Simulation summary

We ran r²SCAN on a freestanding 3.11 nm thick membrane with (111) surface orientation, made of iridium in Fm-3m (slab of 14 atomic layers, ordered N adlayer (7.8 atoms/nm²) on the top surface) (remark: not checked against measurements; the adsorbed layer is unstable against desorbing as molecules) and found that its surface binding energy per adsorbed N atom with respect to ½ N2 (negative if favourable, not ZPE-corrected) is 0.25 eV.